r2SCAN gives SrCa2Ag2 (space group I4/mmm) an interband ε2 (0.5 eV) of 54, an interband ε2 (0.75 eV) of 40, an interband ε2 (1 eV) of 33, an interband ε2 (1.25 eV) of 25, an interband ε2 (1.5 eV) of 18 and an interband ε2 (2 eV) of 5.9.
r2SCAN predicts that Si₄TaW (space group C2/m, #12) has an interband ε2 (0.5 eV) of 17, an interband ε2 (0.75 eV) of 17, an interband ε2 (1 eV) of 17, an interband ε2 (1.25 eV) of 11, an interband ε2 (1.5 eV) of 9.3 and an interband ε2 (2 eV) of 11.
r2SCAN predicts that BiO₆PdSr₂ (space group P2₁/c, #14) has an interband ε2 (0.5 eV) of 0.04, an interband ε2 (0.75 eV) of 0.03, an interband ε2 (1 eV) of 1.9, an interband ε2 (1.25 eV) of 11, an interband ε2 (1.5 eV) of 9.9 and an interband ε2 (2 eV) of 5.1.
r2SCAN predicts that AlAu₂Ca₈ (space group C2/m, #12) has an interband ε2 (3 eV) of 3.4 and an interband ε2 (5 eV) of 3.7.
r2SCAN predicts that La4YMg2 (space group R-3m) has an interband ε2 (0.5 eV) of 76, an interband ε2 (0.75 eV) of 61, an interband ε2 (1 eV) of 39, an interband ε2 (1.25 eV) of 33, an interband ε2 (1.5 eV) of 35 and an interband ε2 (2 eV) of 20.
r2SCAN predicts that Cu₂LaPd₄ (space group I4/mmm, #139) has an interband ε2 (3 eV) of 15 and an interband ε2 (5 eV) of 7.0.
r2SCAN predicts that CoFe₂NZn (space group P4/mmm, #123) has an interband ε2 (0.5 eV) of 32, an interband ε2 (0.75 eV) of 40, an interband ε2 (1 eV) of 29, an interband ε2 (1.25 eV) of 24, an interband ε2 (1.5 eV) of 16 and an interband ε2 (2 eV) of 17.
r2SCAN predicts that Au₂LaY (space group P4/mmm, #123) has an interband ε2 (3 eV) of 5.0 and an interband ε2 (5 eV) of 7.3.
r²SCAN+rVV10 predicts that Se₃Sn₂Tl₂ (space group C2/m, #12) has an interband ε2 (0.5 eV) of 0.17, an interband ε2 (0.75 eV) of 0.58, an interband ε2 (1 eV) of 1.9, an interband ε2 (1.25 eV) of 4.9, an interband ε2 (1.5 eV) of 8.8 and an interband ε2 (2 eV) of 17.
r²SCAN+rVV10 predicts that AuPSn₃ (space group P2₁/m, #11) has an interband ε2 (3 eV) of 15 and an interband ε2 (5 eV) of 6.7.
r2SCAN gives CaMg₉Pd₃ (space group C2/m, #12) an interband ε2 (3 eV) of 5.5 and an interband ε2 (5 eV) of 2.8.
r2SCAN gives Ca2Pt3AuSi4 (space group P-4m2) an interband ε2 (3 eV) of 7.4 and an interband ε2 (5 eV) of 6.6.
r2SCAN gives NdIr4B4 (space group P42/n) an interband ε2 (3 eV) of 14 and an interband ε2 (5 eV) of 10.
r2SCAN predicts that CaPd₄Sc₂Zn (space group R3̄m, #166) has an interband ε2 (0.5 eV) of 124, an interband ε2 (0.75 eV) of 45, an interband ε2 (1 eV) of 22, an interband ε2 (1.25 eV) of 10, an interband ε2 (1.5 eV) of 6.3 and an interband ε2 (2 eV) of 7.4.
r²SCAN+rVV10 predicts that AgBa₂Pd₃Sb₄ (space group P4̄m2, #115) has an interband ε2 (3 eV) of 9.5 and an interband ε2 (5 eV) of 7.3.
r2SCAN predicts that CaYNi (space group Cmcm) has an interband ε2 (0.5 eV) of 74, an interband ε2 (0.75 eV) of 44, an interband ε2 (1 eV) of 26, an interband ε2 (1.25 eV) of 25, an interband ε2 (1.5 eV) of 17 and an interband ε2 (2 eV) of 14.
r2SCAN gives Ca₂Cu₆P₅ (space group I4/mmm, #139) an interband ε2 (0.5 eV) of 35, an interband ε2 (0.75 eV) of 10, an interband ε2 (1 eV) of 5.0, an interband ε2 (1.25 eV) of 7.6, an interband ε2 (1.5 eV) of 11 and an interband ε2 (2 eV) of 11.
r2SCAN predicts that N₂SnTi₃ (space group P6₃/mmc, #194) has an interband ε2 (3 eV) of 10 and an interband ε2 (5 eV) of 9.5.
r2SCAN predicts that Rh₁₅SnTi₄ (space group P4/mmm, #123) has an interband ε2 (3 eV) of 26 and an interband ε2 (5 eV) of 6.9.
r2SCAN gives Ga₄Rh₂ScY (space group Amm2, #38) an interband ε2 (0.5 eV) of 47, an interband ε2 (0.75 eV) of 41, an interband ε2 (1 eV) of 27, an interband ε2 (1.25 eV) of 17, an interband ε2 (1.5 eV) of 18 and an interband ε2 (2 eV) of 15.
r2SCAN gives BaSrMg2Ge2 (space group P4mm) an interband ε2 (0.5 eV) of 3.5, an interband ε2 (0.75 eV) of 3.1, an interband ε2 (1 eV) of 3.9, an interband ε2 (1.25 eV) of 4.5, an interband ε2 (1.5 eV) of 6.3 and an interband ε2 (2 eV) of 16.
r2SCAN gives PdSc₃ (space group Immm, #71) an interband ε2 (3 eV) of 7.9 and an interband ε2 (5 eV) of 6.4.
r2SCAN gives Mg7Ga5 (space group C2/m) an interband ε2 (3 eV) of 6.2 and an interband ε2 (5 eV) of 1.3.
r²SCAN+rVV10 predicts that Ge₂Te₃ (space group R3̄m, #166) has an interband ε2 (3 eV) of 27 and an interband ε2 (5 eV) of 4.7.
r2SCAN gives Ga₇Sc (space group Fm3̄m, #225) an interband ε2 (3 eV) of 14 and an interband ε2 (5 eV) of 4.0.
r²SCAN+rVV10 gives Ag₃Bi₈Sr₄ (space group P4̄m2, #115) an interband ε2 (3 eV) of 7.4 and an interband ε2 (5 eV) of 6.5.
r2SCAN predicts that Ga₆Gd₂Tc (space group Fm3̄m, #225) has an interband ε2 (0.5 eV) of 31, an interband ε2 (0.75 eV) of 30, an interband ε2 (1 eV) of 21, an interband ε2 (1.25 eV) of 15, an interband ε2 (1.5 eV) of 15 and an interband ε2 (2 eV) of 18.
r2SCAN predicts that Ga₄Ir₅Sr₂ (space group Fmmm, #69) has an interband ε2 (3 eV) of 8.8 and an interband ε2 (5 eV) of 5.5.
r2SCAN gives Sc2MgRh4In (space group P4/mmm) an interband ε2 (3 eV) of 9.4 and an interband ε2 (5 eV) of 10.
r2SCAN gives InMg₂Ni (space group P6₃/mmc, #194) an interband ε2 (0.5 eV) of 46, an interband ε2 (0.75 eV) of 18, an interband ε2 (1 eV) of 12, an interband ε2 (1.25 eV) of 16, an interband ε2 (1.5 eV) of 31 and an interband ε2 (2 eV) of 19.
r2SCAN predicts that AsGe₂Ni₉ (space group P4/mmm, #123) has an interband ε2 (3 eV) of 9.2 and an interband ε2 (5 eV) of 9.0.
r2SCAN predicts that Al₂Ga₃Zn₃ (space group P1̄, #2) has an interband ε2 (0.5 eV) of 173, an interband ε2 (0.75 eV) of 101, an interband ε2 (1 eV) of 71, an interband ε2 (1.25 eV) of 53, an interband ε2 (1.5 eV) of 44 and an interband ε2 (2 eV) of 32.